DFT (PBEsol) predicts that a sheet of SnPt2S6 has a computed min. direct gap of 2.028 eV.
DFT (PBEsol) gives InAlO3 [R3m, No. 160] a volume per atom of 11.3 Å3/atom.